1. ZnAuSc (space group P6̄2m, hexagonal): PET-MAD-S 1.6 (machine-learned potential) energy of formation -0.70 eV per atom
2. Cu4C4N4TeSeS2 (space group Cm): HSE06 energy of formation 0.19 eV per atom